First-principles data

Crystal; Case; Functional; Remark; Harmonic normal-mode frequency [1/cm]
α-cristobalite SiO2(101) with 4.9 single silanols per nm²; "band of the bend of OH bonded to Si (mixed with the Si-O stretch of OH bonded to Si; the higher in wavenumber of 2 such; one mode per cell) at the reacting site before the step O-HfCl3* + MeNH2 → O-HfCl2(NHMe)* + HCl (earlier: HfCl4 binds at O-H and loses Cl as HCl), 1.6 nm² cell"; r²SCAN+rVV10; such values missed their lab check in r2SCAN+rVV10; 912